## InGaZnO4 (amorphous, quench rate = 3 K/ps), In atom (bonded to 6 O; 3.88 Å from the defect) at an O vacancy (charge 0; the missing O was bonded to 1 In, 1 Ga and 1 Zn; nearest metals Ga at 1.5 Å, Zn at 1.8 Å, In at 1.8 Å, In at 3.4 Å and Zn at 3.4 Å)
HSE06 on r2SCAN geometries results
remark: such values missed their lab check, which had only other elements; a learned potential made the glass
¹¹⁵In quadrupole coupling C_Q (eQV_zz/h): 213 MHz